Computed values

| Formula | Space group | System | Method | Remark | Result |
|---|---|---|---|---|---|
| Rh₂FeAl(110) | Fm3̄m, No. 225 | - | r2SCAN | - | WF 4.73 eV |
| BaSbTe₃ | P2₁2₁2₁, No. 19 | - | r2SCAN+rVV10 | - | frequency of the lowest-lying optical mode 24 1/cm; maximum phonon frequency ω_max at Γ (with NAC) 165 1/cm |
| C₅N₄ | I4̄3m, No. 217 | - | Boltzmann equation in the hybrid HSE06+D3 | relaxed again into space group R3c, with a volume 19% smaller than its try's | HSE06 mean relative line width of the phonon modes at room temperature from the Peierls-Boltzmann equation 52.89 % |
| AgGa2AsSe2 | I-4m2 | - | r2SCAN | - | volumetric mass density 5.49 g/cm^3; energy above the convex hull of competing phases 23 meV atom⁻¹; cohesive energy Ec 3.23 eV atom⁻¹ |
| AgGaAl₄S₈ | F4̄3m, No. 216 | temperature: 300 | r2SCAN | - | lattice thermal conductivity along the most conductive direction at room temperature (BTE, r2SCAN) 3.04 W/m-K; direction-averaged phonon thermal conductivity of the isotopically pure crystal at room temperature from the Boltzmann transport equation with r2SCAN 3.06 W/m-K; relative weight of four-phonon processes in the scattering of heat-conducting phonons at room temperature (r2SCAN Boltzmann transport) 6.2 %; cutoff MFP giving half of the total lattice thermal conductivity at room temperature by the BTE with the r2SCAN meta-GGA 35.0 nm; lattice thermal conductivity along the a axis at room temperature from the Boltzmann transport equation with r2SCAN 3.04 W/m-K; r2SCAN lattice thermal conductivity κL in the b direction at room temperature from the phonon Boltzmann equation 3.04 W/m-K |
| La₂Pt₄AlSi₃ | P4̄m2, No. 115 | - | r2SCAN | - | E_form -1.20 eV atom⁻¹ |
| GeIrO4 | Cmmm | - | Meep, on r2SCAN | - | photomask dense-line image contrast 99.9 %; mask-induced best-focus difference between two pitches 13.2 nm |
| TlLaF4 | Pnma | temperature: 300 | Boltzmann equation in r2SCAN | - | average lattice thermal conductivity at room temperature from the Boltzmann transport equation with r2SCAN 0.95 W/m-K; κ_lat along the lowest-conductivity axis (T = 300 K, BTE, r²SCAN) 0.60 W/m-K; κL,max/κL,min at room temperature (r2SCAN, BTE) 2.19; mean relative spectral width of the phonon modes at room temperature from Boltzmann transport theory at the r²SCAN level 6.29 %; off-diagonal share of the lattice thermal conductivity at room temperature from r2SCAN Boltzmann transport 35.70 % |